Simulation summary

Compound & Symmetry & Method & Intrinsic resistivity at 300 K [μΩ cm] \\
\hline
W3V & Cmcm & PBEsol & 4.6 \\